Simulation summary

- Si3P4 (P21/m): r²SCAN formation energy per atom -0.1 eV per atom
- AlCu3Te4 (Pmn21): r²SCAN formation energy per atom -0.2 eV per atom
- PbSb2Te4 (R-3m): r2SCAN+rVV10 formation energy per atom -0.2 eV per atom
- ScInS2 (R-3m): HSE06 formation energy per atom -1.4 eV per atom
- RbK3PbGe3 (P-43n): r²SCAN formation energy per atom -0.3 eV per atom
- DyInI3Cl (P21/c): r2SCAN+rVV10 formation energy per atom -1.5 eV per atom
- In2SnTe3 (P3m1): r2SCAN+rVV10 formation energy per atom -0.4 eV per atom
- SnIn3Ni4Ti4Li3 (R3m): r2SCAN+rVV10 formation energy per atom -0.4 eV per atom